B3LYP-D4/C-PCM gives the second intermediate in the aqueous cleavage of the Ge-Si bond of Ge(SiH3)(OH)2-SiH3 (a cluster model of SiGe) by OH⁻ (no further explicit waters, etchant at 1 mol/L, associative path; at this point: with the bond broken and a new group on the center) a Ge–Si distance to the leaving group of 4.141 angstrom.